{"formula": "TiMo₇", "sg": "P4/mmm", "xc": "WC", "density of states within about 0.2 eV of the Fermi level [states/eV per atom]": 0.522}
{"formula": "BeZn₄Se₂Te₃", "sg": "Cm", "xc": "r²SCAN", "lowest optical phonon at the zone centre (negative if imaginary) [cm⁻¹]": 49.27}
{"formula": "Cd₂Sn₂P₃Sb", "sg": "C2", "case": "+3% (010) biaxial strain", "xc": "HISS", "calculated band gap [eV]": 0.94}
{"formula": "PtNiCoAl3", "sg": "P4mm", "xc": "PBEsol", "elastic constant C33 [GPa]": 226.0, "elastic constant C44 [GPa]": 116.0, "Poisson's ratio (Hill average)": 0.325, "longitudinal speed of sound in a polycrystal [km/s]": 5.759, "transverse speed of sound in a polycrystal [km/s]": 2.929, "elastic Debye temperature [K]": 422.0}